DFT-PBEsol gives NbB<sub>2</sub> (niobium diboride) (space group P6/mmm) (at p = 16 GPa) a cell volume per atom of 9 Å^3/atom.